alpha-magnesium pyrovanadate in P2_1/c, #14; AMSET without the carriers' screening of phonons (r2SCAN's bands fitted to HSE06's, with spin-orbit coupling); POP share of the total electron scattering rate at 900 K (pure crystal) 96 %; n-type power factor anisotropy at 900 K (AMSET, best-axis peak over worst-axis value at the same doping) 1.7; peak n-type thermoelectric power factor S²σ at 900 K along the most favorable axis, from AMSET 0.2 μW/(cm K²); electrical conductivity at an electron concentration of 10¹⁹ cm⁻³ and 900 K (AMSET) 0.00 S/cm; electron drift mobility μ computed using AMSET at a carrier density of 10¹⁹ cm⁻³ and 900 K 0.0 cm²/(V s)
chalcopyrite BeSiAs2; AMSET without the carriers' screening of phonons (r2SCAN's bands fitted to HSE06's, with spin-orbit coupling); POP share of the total electron scattering rate at 900 K (pure crystal) 80 %; n-type power factor anisotropy at 900 K (AMSET, best-axis peak over worst-axis value at the same doping) 1.3; peak n-type thermoelectric power factor S²σ at 900 K along the most favorable axis, from AMSET 91.6 μW/(cm K²); electrical conductivity at an electron concentration of 10¹⁹ cm⁻³ and 900 K (AMSET) 138 S/cm; electron drift mobility μ computed using AMSET at a carrier density of 10¹⁹ cm⁻³ and 900 K 86 cm²/(V s)
Bi3Mo2SbO12 in P1, #1; AMSET without the carriers' screening of phonons (r2SCAN's bands fitted to HSE06's, with spin-orbit coupling); POP share of the total electron scattering rate at 900 K (pure crystal) 88 %; n-type power factor anisotropy at 900 K (AMSET, best-axis peak over worst-axis value at the same doping) 39.8; peak n-type thermoelectric power factor S²σ at 900 K along the most favorable axis, from AMSET 4.6 μW/(cm K²); electrical conductivity at an electron concentration of 10¹⁹ cm⁻³ and 900 K (AMSET) 1 S/cm; electron drift mobility μ computed using AMSET at a carrier density of 10¹⁹ cm⁻³ and 900 K 1 cm²/(V s)
Cu2AlBS4 in I-4, #82; AMSET without the carriers' screening of phonons (r2SCAN's bands fitted to HSE06's, with spin-orbit coupling); POP share of the total electron scattering rate at 900 K (pure crystal) 94 %; n-type power factor anisotropy at 900 K (AMSET, best-axis peak over worst-axis value at the same doping) 1.7; peak n-type thermoelectric power factor S²σ at 900 K along the most favorable axis, from AMSET 32.6 μW/(cm K²); electrical conductivity at an electron concentration of 10¹⁹ cm⁻³ and 900 K (AMSET) 47 S/cm; electron drift mobility μ computed using AMSET at a carrier density of 10¹⁹ cm⁻³ and 900 K 29 cm²/(V s)
NaGaW2O8 in P2/c, #13; AMSET without the carriers' screening of phonons (r2SCAN's bands fitted to HSE06's, with spin-orbit coupling); POP share of the total electron scattering rate at 900 K (pure crystal) 97 %; n-type power factor anisotropy at 900 K (AMSET, best-axis peak over worst-axis value at the same doping) 79.0; peak n-type thermoelectric power factor S²σ at 900 K along the most favorable axis, from AMSET 1.8 μW/(cm K²); electrical conductivity at an electron concentration of 10¹⁹ cm⁻³ and 900 K (AMSET) 0.00 S/cm; electron drift mobility μ computed using AMSET at a carrier density of 10¹⁹ cm⁻³ and 900 K 0.0 cm²/(V s)
CaBiO3 in R3; AMSET without the carriers' screening of phonons (r2SCAN's bands fitted to HSE06's, with spin-orbit coupling); POP share of the total electron scattering rate at 900 K (pure crystal) 92 %; n-type power factor anisotropy at 900 K (AMSET, best-axis peak over worst-axis value at the same doping) 1.4; peak n-type thermoelectric power factor S²σ at 900 K along the most favorable axis, from AMSET 0.5 μW/(cm K²); electrical conductivity at an electron concentration of 10¹⁹ cm⁻³ and 900 K (AMSET) 0.00 S/cm; electron drift mobility μ computed using AMSET at a carrier density of 10¹⁹ cm⁻³ and 900 K 0.0 cm²/(V s)
BaIn4Se7 in Pmn2_1, #31; AMSET without the carriers' screening of phonons (r2SCAN's bands fitted to HSE06's, with spin-orbit coupling); POP share of the total electron scattering rate at 900 K (pure crystal) 96 %; n-type power factor anisotropy at 900 K (AMSET, best-axis peak over worst-axis value at the same doping) 3.0; peak n-type thermoelectric power factor S²σ at 900 K along the most favorable axis, from AMSET 4.8 μW/(cm K²); electrical conductivity at an electron concentration of 10¹⁹ cm⁻³ and 900 K (AMSET) 33 S/cm; electron drift mobility μ computed using AMSET at a carrier density of 10¹⁹ cm⁻³ and 900 K 20 cm²/(V s)
byströmite (magnesium antimonate); AMSET without the carriers' screening of phonons (r2SCAN's bands fitted to HSE06's, with spin-orbit coupling); POP share of the total electron scattering rate at 900 K (pure crystal) 97 %; n-type power factor anisotropy at 900 K (AMSET, best-axis peak over worst-axis value at the same doping) 1.1; peak n-type thermoelectric power factor S²σ at 900 K along the most favorable axis, from AMSET 2.8 μW/(cm K²); electrical conductivity at an electron concentration of 10¹⁹ cm⁻³ and 900 K (AMSET) 24 S/cm; electron drift mobility μ computed using AMSET at a carrier density of 10¹⁹ cm⁻³ and 900 K 15 cm²/(V s)
LaY3S6 in P2_1/m, #11; AMSET without the carriers' screening of phonons (r2SCAN's bands fitted to HSE06's, with spin-orbit coupling); POP share of the total electron scattering rate at 900 K (pure crystal) 97 %; n-type power factor anisotropy at 900 K (AMSET, best-axis peak over worst-axis value at the same doping) 16.2; peak n-type thermoelectric power factor S²σ at 900 K along the most favorable axis, from AMSET 7.6 μW/(cm K²); electrical conductivity at an electron concentration of 10¹⁹ cm⁻³ and 900 K (AMSET) 8 S/cm; electron drift mobility μ computed using AMSET at a carrier density of 10¹⁹ cm⁻³ and 900 K 5 cm²/(V s)
wurtzite MgSe in P63mc; AMSET without the carriers' screening of phonons (r2SCAN's bands fitted to HSE06's, with spin-orbit coupling); POP share of the total electron scattering rate at 900 K (pure crystal) 95 %; n-type power factor anisotropy at 900 K (AMSET, best-axis peak over worst-axis value at the same doping) 1.0; peak n-type thermoelectric power factor S²σ at 900 K along the most favorable axis, from AMSET 3.8 μW/(cm K²); electrical conductivity at an electron concentration of 10¹⁹ cm⁻³ and 900 K (AMSET) 48 S/cm; electron drift mobility μ computed using AMSET at a carrier density of 10¹⁹ cm⁻³ and 900 K 30 cm²/(V s)
pyrite-type CdS2 in Pa-3; AMSET without the carriers' screening of phonons (r2SCAN's bands fitted to HSE06's, with spin-orbit coupling); POP share of the total electron scattering rate at 900 K (pure crystal) 94 %; n-type power factor anisotropy at 900 K (AMSET, best-axis peak over worst-axis value at the same doping) 1.0; peak n-type thermoelectric power factor S²σ at 900 K along the most favorable axis, from AMSET 16.1 μW/(cm K²); electrical conductivity at an electron concentration of 10¹⁹ cm⁻³ and 900 K (AMSET) 7 S/cm; electron drift mobility μ computed using AMSET at a carrier density of 10¹⁹ cm⁻³ and 900 K 4 cm²/(V s)
ZnBe3Se4 in P-43m, #215; AMSET without the carriers' screening of phonons (r2SCAN's bands fitted to HSE06's, with spin-orbit coupling); POP share of the total electron scattering rate at 900 K (pure crystal) 96 %; n-type power factor anisotropy at 900 K (AMSET, best-axis peak over worst-axis value at the same doping) 1.0; peak n-type thermoelectric power factor S²σ at 900 K along the most favorable axis, from AMSET 23.7 μW/(cm K²); electrical conductivity at an electron concentration of 10¹⁹ cm⁻³ and 900 K (AMSET) 33 S/cm; electron drift mobility μ computed using AMSET at a carrier density of 10¹⁹ cm⁻³ and 900 K 20 cm²/(V s)
MgHg2Se3 in Imm2, #44; AMSET without the carriers' screening of phonons (r2SCAN's bands fitted to HSE06's, with spin-orbit coupling); POP share of the total electron scattering rate at 900 K (pure crystal) 97 %; n-type power factor anisotropy at 900 K (AMSET, best-axis peak over worst-axis value at the same doping) 1.1; peak n-type thermoelectric power factor S²σ at 900 K along the most favorable axis, from AMSET 3.8 μW/(cm K²); electrical conductivity at an electron concentration of 10¹⁹ cm⁻³ and 900 K (AMSET) 121 S/cm; electron drift mobility μ computed using AMSET at a carrier density of 10¹⁹ cm⁻³ and 900 K 76 cm²/(V s)
AgInGeSe4 in I-4; AMSET without the carriers' screening of phonons (r2SCAN's bands fitted to HSE06's, with spin-orbit coupling); POP share of the total electron scattering rate at 900 K (pure crystal) 95 %; n-type power factor anisotropy at 900 K (AMSET, best-axis peak over worst-axis value at the same doping) 1.4; peak n-type thermoelectric power factor S²σ at 900 K along the most favorable axis, from AMSET 6.5 μW/(cm K²); electrical conductivity at an electron concentration of 10¹⁹ cm⁻³ and 900 K (AMSET) 114 S/cm; electron drift mobility μ computed using AMSET at a carrier density of 10¹⁹ cm⁻³ and 900 K 71 cm²/(V s)
In2Ga4O9 in P-3c1; AMSET without the carriers' screening of phonons (r2SCAN's bands fitted to HSE06's, with spin-orbit coupling); POP share of the total electron scattering rate at 900 K (pure crystal) 98 %; n-type power factor anisotropy at 900 K (AMSET, best-axis peak over worst-axis value at the same doping) 1.2; peak n-type thermoelectric power factor S²σ at 900 K along the most favorable axis, from AMSET 3.1 μW/(cm K²); electrical conductivity at an electron concentration of 10¹⁹ cm⁻³ and 900 K (AMSET) 34 S/cm; electron drift mobility μ computed using AMSET at a carrier density of 10¹⁹ cm⁻³ and 900 K 21 cm²/(V s)
LaGaTe2 in P21/m; AMSET without the carriers' screening of phonons (r2SCAN's bands fitted to HSE06's, with spin-orbit coupling); POP share of the total electron scattering rate at 900 K (pure crystal) 94 %; n-type power factor anisotropy at 900 K (AMSET, best-axis peak over worst-axis value at the same doping) 5.1; peak n-type thermoelectric power factor S²σ at 900 K along the most favorable axis, from AMSET 39.4 μW/(cm K²); electrical conductivity at an electron concentration of 10¹⁹ cm⁻³ and 900 K (AMSET) 16 S/cm; electron drift mobility μ computed using AMSET at a carrier density of 10¹⁹ cm⁻³ and 900 K 10 cm²/(V s)